According to HSE06@PBE, the neutral Se vacancy in ordered Zn0.25Cd0.75Se (P-43m) (32-atom cell) has a computed largest gap near EF of 2.157 eV and a computed energy gap between occupied and unoccupied states of 2.157 eV.
At the PET-MAD-S 1.6+D3(BJ) (machine-learned potential) level, a Cd atom occupying a Li lattice site in LiAgIn2Te4 (I-4) (1 in 4) shows a substitution energy E_sub of 1.20 eV.
According to DFT (PBE), a C atom occupying a N lattice site in AlN (1 in 18) has a substitution energy E_sub of 4.73 eV.
At the DFT (PBEsol) level, the (111) surface of Fe3Ge (Pm-3m) (8.3 Å film) shows a net magnetic moment μ of 1.66 μB per atom.
In experiments on LiGaS2 (Pna21), the band gap is 4.15 eV. According to PBE0@PBE, orthorhombic LiGaS2 has a computed smallest valence-to-conduction band gap at the same k-point of 4.826 eV.
According to DFT (r2SCAN), a neutral Se-on-Sn antisite defect (next to 3 S and 3 Se) in ordered SnSe1.25S0.75 (Cm) (24-atom cell, from the pure elements) has an energy of formation of 2.30 eV.
At the DFT-LDA level, CaIn2Si2 (P4mm) shows a formation enthalpy of 0.06 eV atom⁻¹.
Measurements on SiO2 (phase not stated) find an electron affinity of 0.9 eV. At the DFT (PBE) level, a (110) slab of orthorhombic tridymite (SiO2) (C222_1) (4.4 Å film) shows an E_vac − E_CBM of 2.97 eV.